According to HSE06 hybrid DFT, Si replacing Mn in Cu2Sb-type manganese aluminum germanide (substitution level 1/8) has a N(E) within ~0.4 eV of EF of 0.287 states/eV per atom, a spin polarization near EF of -12.42 %, a total spin moment ms of the cell of 20.45 μ_B and a highest spin moment of any atom of 3.464 μ_B.

According to r2SCAN+D3(BJ), Hf3TaS2Te3Se3 (Pm) has a N(E) within ~0.4 eV of EF of 0.337 states/eV per atom, a Voigt–Reuss–Hill shear modulus of 21.65 GPa, a VRH Young's modulus of 52.78 GPa, a ΔH_mix relative to Hf3TaS2Se6 (P2/m) and Hf3TaS2Te6 (P2/m) of 9.987 meV per atom and a polycrystalline Poisson's ratio ν (Hill average) of 0.219.

According to HSE06 hybrid DFT, Ta replacing Mo (site 2 of 2) in K2Mo3As3 (P-6m2) (substitution level 1/12) (remark: doubtful: the cell isn't fully relaxed) has a N(E) within ~0.4 eV of EF of 0.269 states/eV per atom.

According to HSE06 hybrid DFT, a neutral Al vacancy (site 2 of 3) in Hf2CoAl8 (P4/mmm) (periodic cell with 33 atoms) has a N(E) within ~0.4 eV of EF of 0.286 states/eV per atom.